DFT results

r²SCAN gives a Ge_C center in 4H-SiC (site 2b, first coordination shell 4 × Si, average site–Si distance 1.88 Å) (remark: this charge state isn't settled) a nearest-neighbor Ge-Si distance (charge state +2) of 2.19 Å and a displacement of Ge from the lattice site in charge state +2 of 0.04 Å.